Al5As5InSb [Cm, monoclinic], neutral Al vacancy defect (site 4 of 5), 36-atom supercell by DFT-r2SCAN => mean outward shift of the defect site's first shell of neighbours -0.218 Å, largest shift of a host atom 0.676 Å
AlNbTiW [F-43m, cubic], neutral W antisite on the Nb site, 32-atom supercell by DFT-r2SCAN => mean outward shift of the defect site's first shell of neighbours -0.043 Å, largest shift of a host atom 0.049 Å
B5Ir3Mo2 [Imm2, orthorhombic], neutral B vacancy defect (site 1 of 3), 50-atom supercell by DFT-r2SCAN => mean outward shift of the defect site's first shell of neighbours -0.023 Å, largest shift of a host atom 0.081 Å
GaHf2In4 [P4/mbm, tetragonal], neutral Ga vacancy defect, 28-atom supercell by DFT-r2SCAN => mean outward shift of the defect site's first shell of neighbours -0.045 Å, largest shift of a host atom 0.095 Å
CsCu4S3 [P4/mmm, tetragonal], neutral Cu vacancy defect, 32-atom supercell by DFT-r2SCAN => mean outward shift of the defect site's first shell of neighbours -0.003 Å, largest shift of a host atom 0.158 Å
Fe2RhZr3 [P4/mmm, tetragonal], neutral Zr vacancy defect (next to 8 Fe and 6 Zr), 24-atom supercell by DFT-r2SCAN => mean outward shift of the defect site's first shell of neighbours -0.026 Å, largest shift of a host atom 0.098 Å
Al4C6Nb3 [R-3m, rhombohedral], neutral C vacancy defect (next to 3 Al and 3 Nb), 52-atom supercell by DFT-r2SCAN => mean outward shift of the defect site's first shell of neighbours 0.064 Å, largest shift of a host atom 0.084 Å
HfN3Zr5 [Cmmm, orthorhombic], neutral Hf vacancy defect, 36-atom supercell by DFT-r2SCAN => mean outward shift of the defect site's first shell of neighbours 0.059 Å, largest shift of a host atom 0.111 Å
Al4IrPt3Sr2 [P-4m2, tetragonal], neutral Sr vacancy defect, 30-atom supercell by DFT-r2SCAN => mean outward shift of the defect site's first shell of neighbours -0.036 Å, largest shift of a host atom 0.090 Å
In7Ir3 [Im-3m, cubic], neutral Ir vacancy defect, 40-atom supercell by DFT-r2SCAN => mean outward shift of the defect site's first shell of neighbours 0.077 Å, largest shift of a host atom 0.153 Å
CuGa2Rh4Zn [P4/mmm, tetragonal], neutral Zn antisite on the Rh site, 32-atom supercell by DFT-r2SCAN => mean outward shift of the defect site's first shell of neighbours 0.043 Å, largest shift of a host atom 0.089 Å
NbPd4Pt [Cmmm, orthorhombic], neutral Pt antisite on the Nb site, 36-atom supercell by DFT-r2SCAN => mean outward shift of the defect site's first shell of neighbours 0.032 Å, largest shift of a host atom 0.067 Å
PbSe5Sn4 [C2/m, monoclinic], neutral Pb antisite on the Se site (next to 2 Pb and 4 Sn), 30-atom supercell by DFT-r2SCAN => mean outward shift of the defect site's first shell of neighbours 0.032 Å, largest shift of a host atom 0.258 Å
PdSe6Ta2 [C2/m, monoclinic], neutral Ta vacancy defect, 27-atom supercell by r²SCAN+rVV10 => mean outward shift of the defect site's first shell of neighbours 0.091 Å, largest shift of a host atom 0.703 Å
ScMn4Al8 [I4/mmm], neutral Al vacancy (14-fold site), 26-atom cell by DFT-r2SCAN => mean outward shift of the defect site's first shell of neighbours -0.014 Å, largest shift of a host atom 0.109 Å
HfTiN2 [R3m], neutral N vacancy (next to 3 Hf and 1 Ti), 28-atom cell by DFT-r2SCAN => mean outward shift of the defect site's first shell of neighbours 0.065 Å, largest shift of a host atom 0.144 Å
CHf3N4Zr2 [C2/m, monoclinic], neutral C antisite on the N site (next to 6 Hf), 30-atom supercell by DFT-PBEsol => mean outward shift of the defect site's first shell of neighbours -0.017 Å, largest shift of a host atom 0.025 Å
CaAu2In [Fm-3m], neutral Ca-on-Au antisite, 32-atom cell by DFT-r2SCAN => mean outward shift of the defect site's first shell of neighbours 0.182 Å, largest shift of a host atom 0.263 Å
ordered AgTe0.5S0.5 [Pc, monoclinic], neutral Ag vacancy defect (next to 3 Ag, 2 S and 1 Te), 32-atom supercell by DFT-PBEsol => mean outward shift of the defect site's first shell of neighbours -0.161 Å, largest shift of a host atom 0.717 Å
O4TaY [Pmn21, orthorhombic], neutral Y vacancy defect, 24-atom supercell by DFT-HSE06 => mean outward shift of the defect site's first shell of neighbours 0.101 Å, largest shift of a host atom 0.503 Å
C3Nb4Ta2 [Cm, monoclinic], neutral Ta vacancy defect (site 2 of 2), 27-atom supercell by DFT-r2SCAN => mean outward shift of the defect site's first shell of neighbours 0.100 Å, largest shift of a host atom 0.106 Å
SnGe4O9 [C2], neutral Sn-on-Ge antisite (site 1 of 3), 28-atom cell by DFT-r2SCAN => mean outward shift of the defect site's first shell of neighbours 0.135 Å, largest shift of a host atom 0.147 Å
In6LaY2 [P6/mmm, hexagonal], neutral Y vacancy defect, 27-atom supercell by DFT-r2SCAN => mean outward shift of the defect site's first shell of neighbours -0.065 Å, largest shift of a host atom 0.102 Å
Al2Cu5V [Pmmm, orthorhombic], neutral vanadium vacancy defect, 32-atom supercell by DFT-r2SCAN => mean outward shift of the defect site's first shell of neighbours -0.179 Å, largest shift of a host atom 0.202 Å
CuNiPd6 [C2/m, monoclinic], neutral Pd vacancy defect (next to 3 Cu, 1 Ni and 8 Pd), 32-atom supercell by DFT-r2SCAN => mean outward shift of the defect site's first shell of neighbours -0.047 Å, largest shift of a host atom 0.102 Å
Ge3Ir4La2Rh [P-4m2, tetragonal], neutral La vacancy defect, 30-atom supercell by DFT-r2SCAN => mean outward shift of the defect site's first shell of neighbours -0.027 Å, largest shift of a host atom 0.088 Å
Fe4Co4Ni5 [I4/m], neutral Fe vacancy, 26-atom cell by DFT-r2SCAN => mean outward shift of the defect site's first shell of neighbours -0.038 Å, largest shift of a host atom 0.087 Å
ordered CdSe0.5Te0.5 [Pmm2, orthorhombic], neutral Cd vacancy defect (site 5 of 6), 24-atom supercell by DFT-r2SCAN => mean outward shift of the defect site's first shell of neighbours -0.266 Å, largest shift of a host atom 0.271 Å
CrGeZr [P31m, trigonal], neutral Zr antisite on the Cr site, 27-atom supercell by DFT-r2SCAN => mean outward shift of the defect site's first shell of neighbours 0.060 Å, largest shift of a host atom 0.195 Å
CdSe3Zn2, neutral Cd vacancy defect in a sheet, 36-atom supercell by DFT-r2SCAN (remark: doubtful: the result may have an error that comes from the set-up or the analysis) => mean outward shift of the defect site's first shell of neighbours -0.172 Å
Ag2CrO2 [P-3m1, trigonal], neutral O vacancy defect, 35-atom supercell by DFT-r2SCAN => mean outward shift of the defect site's first shell of neighbours 0.055 Å, largest shift of a host atom 0.055 Å
HfMg2Rh4Zr [P4/mmm, tetragonal], neutral Mg vacancy defect (site 1 of 2), 32-atom supercell by DFT-r2SCAN => mean outward shift of the defect site's first shell of neighbours -0.002 Å, largest shift of a host atom 0.055 Å